[PBEsol] CaVO3 (calcium vanadium oxide), slab model of the (100) surface, thickness of about 8 Å, with substitution of the outermost O by S: avg. NN distance rNN = 1.979 angstrom, thickness d from the bottommost to the topmost atom = 8.638 angstrom, shortest interatomic distance between a substituted site and the remainder of the film = 2.172 angstrom
[PBEsol] Ac2CoSnO6 (space group C2/m), neutral Ac vacancy, 30-atom cell (remark: not the ground state; doubtful: the moment doesn't fit the electron count, so bands are partly filled on this k-mesh): theoretical largest gap near EF = 0.446 eV, theoretical ε(lowest unoccupied) − ε(highest occupied) = 0.000 eV
[MACE-MPA-0 (machine-learned potential)] Sc4Bi2O (scandium bismuth oxide) (space group I4/mmm): E_form = -1.3 eV atom⁻¹
[HSE06] La6C2N (010) (space group C2/m), d_slab = 7.3 Å: theoretical band gap = 0.0 eV
[HISS] V-Cu compound V3Cu (space group Cmmm), (010) surface, d_slab = 9.7 Å: work function = 4.3 eV
[PBEsol] Pt-Ni compound Pt5Ni (space group Cmmm), (010) surface, d_slab = 5.8 Å: density of states within about 0.2 eV of the Fermi energy = 1.555 states/eV per atom, spin polarisation in the vicinity of the Fermi level = -28.07 %, highest spin moment of any atom = 0.866 μ_B
[HSE06] Y5Ge3 (yttrium germanide) (space group Fmmm), neutral vacancy on the Ge sublattice (9-fold site), 32-atom simulation cell: density of states within about 0.4 eV of the Fermi energy = 0.770 states/eV per atom
[HSE06] A15 Mo3Sn, Cu on the Mo site, substitution level 1/24: ΔE_sub = 1.3 eV
[r2SCAN+rVV10] Fe3PdNi4 (space group Pmma): density of states within about 0.4 eV of the Fermi energy = 0.647 states/eV per atom, spin polarisation in the vicinity of the Fermi level = -57.32 %, highest spin moment of any atom = 3.146 μ_B
[r2SCAN] Li2AgAsS4 (space group I-42m), (100) surface, 13.9 Å film: theoretical direct gap Eg,dir = 1.349 eV
[HSE06] Ga8P6AsSb (space group Amm2), N on the P site (site 3 of 3), 8.33% N-doped: theoretical largest gap near EF = 0.660 eV, theoretical ε(lowest unoccupied) − ε(highest occupied) = 0.660 eV
[r2SCAN] GaAl3P3As (11-20) (space group P3m1), d_slab = 7.8 Å: CBM depth below vacuum = 3.7 eV
[r2SCAN] Fe6Si (iron silicide) (space group R-3m): lattice parameter along the a axis = 4.022 angstrom, unit cell dimension c = 17.19 angstrom
[HSE06] Y7Ni2Se2 (yttrium nickel selenide) (space group Imm2): atomic volume = 25 Å³/atom
[HSE06] CaFAt, 2D form: CBM depth below vacuum = 2.2 eV
[HSE06] Co6Hf2ZrSi6 (cobalt hafnium zirconium silicide) (space group C2/m), neutral Zr-on-Hf antisite, 30-atom simulation cell: density of states within about 0.4 eV of the Fermi energy = 0.293 states/eV per atom